Simulation summary

Sr₄Cu₂Al₃ (C2/m), (0 1 0)-oriented surface, t_film = 4.0 Å by DFT (PBEsol) -> density of states within about 0.2 eV of the Fermi energy 0.805 states/eV per atom
NaCl-type yttrium monoselenide, (0 0 1)-oriented surface, t_film = 8.5 Å by WC -> density of states within about 0.2 eV of the Fermi energy 0.412 states/eV per atom
V₆Mo (C2/m), (1 0 0)-oriented surface, t_film = 17.8 Å by r2SCAN+SOC -> density of states within about 0.2 eV of the Fermi energy 1.376 states/eV per atom
CrRh₂ (P6₃/mmc), (10-10)-oriented surface, t_film = 4.6 Å by DFT (r2SCAN) (remark: doubtful) -> density of states within about 0.2 eV of the Fermi energy 1.188 states/eV per atom, spin polarisation in the vicinity of the Fermi level 6.27 %, largest single-site spin moment (m_max) 3.208 μ_B
ZrTiSn (P-62m) by hybrid DFT (HSE06) -> density of states within about 0.2 eV of the Fermi energy 0.493 states/eV per atom
Y₅HfN₆ (C2/m), (0 1 0)-oriented surface, t_film = 10.1 Å by HSE12s -> density of states within about 0.2 eV of the Fermi energy 0.233 states/eV per atom
SrZnSi (P6₃/mmc) by DFT (r2SCAN) -> density of states within about 0.2 eV of the Fermi energy 0.176 states/eV per atom
Hf₃Au₂CuAl₃ (P-62m) by optPBE-vdW -> density of states within about 0.2 eV of the Fermi energy 0.386 states/eV per atom
YPd2Sn, (110) film, about 7 Å thick by DFT (LDA) -> density of states within about 0.2 eV of the Fermi energy 0.401 states/eV per atom
YCo₂P₂ (P4/nmm) by DFT (PBEsol) -> density of states within about 0.2 eV of the Fermi energy 0.573 states/eV per atom, spin polarisation in the vicinity of the Fermi level 14.76 %, G_VRH 86.03 GPa, E_Hill 222.3 GPa, C11 279.0 GPa, C12 96.75 GPa
HfPtPb, (110)-oriented slab, thickness of about 11 Å, with substitution of the outermost Pb by Si by DFT (r2SCAN) -> density of states within about 0.2 eV of the Fermi energy 0.313 states/eV per atom
MgSc₄AgZn₂ (R-3m), (11-20)-oriented surface, t_film = 11.9 Å by hybrid DFT (HSE06) -> density of states within about 0.2 eV of the Fermi energy 0.698 states/eV per atom
CaPdAgSi₂ (I-4m2), (1 0 0)-oriented surface, t_film = 6.3 Å by DFT (r2SCAN) (remark: doubtful) -> density of states within about 0.2 eV of the Fermi energy 0.590 states/eV per atom
MgYAuCu (F-43m) by DFT (PBEsol) -> density of states within about 0.2 eV of the Fermi energy 0.650 states/eV per atom, average Fermi velocity 5.606 10⁵ m/s, G_VRH 20.92 GPa, E_Hill 58.09 GPa, C11 114.0 GPa, C12 73.14 GPa
tetragonal CePdAl₃, (1 0 0)-oriented surface, t_film = 4.3 Å by TM -> density of states within about 0.2 eV of the Fermi energy 1.864 states/eV per atom
NiAs-type niobium monosulfide, (11-20)-oriented surface, t_film = 9.8 Å by DFT (PBEsol) -> density of states within about 0.2 eV of the Fermi energy 0.752 states/eV per atom
Mg₂LaPd (Cmcm), (0 1 0)-oriented surface, t_film = 10.4 Å by optB88-vdW -> density of states within about 0.2 eV of the Fermi energy 0.759 states/eV per atom
FePt₄Pd₄ (I4/mmm) by hybrid DFT (HSE06) -> density of states within about 0.2 eV of the Fermi energy 0.431 states/eV per atom, spin polarisation in the vicinity of the Fermi level -48.77 %, largest single-site spin moment (m_max) 3.812 μ_B
Mo3Al8 (C2/m), (100) surface, 4.5 Å film by hybrid DFT (HSE06) -> density of states within about 0.2 eV of the Fermi energy 0.445 states/eV per atom
HfZr₃Sb₂P₂ (P3m1) by SG4 -> density of states within about 0.2 eV of the Fermi energy 0.229 states/eV per atom
Au₂AgZn (R-3m), (11-20)-oriented surface, t_film = 5.8 Å by hybrid DFT (HSE06) -> density of states within about 0.2 eV of the Fermi energy 0.316 states/eV per atom
CrB-type strontium monogermanide by r2SCAN+SOC -> density of states within about 0.2 eV of the Fermi energy 0.307 states/eV per atom, average Fermi velocity 4.412 10⁵ m/s
TaRh₂Al (P4/mmm), (1 1 0)-oriented surface, t_film = 8.1 Å by hybrid DFT (HSE06) -> density of states within about 0.2 eV of the Fermi energy 0.580 states/eV per atom
TaNbGe (Pnma), (0 0 1)-oriented surface, t_film = 16.9 Å by HSE03 -> density of states within about 0.2 eV of the Fermi energy 0.409 states/eV per atom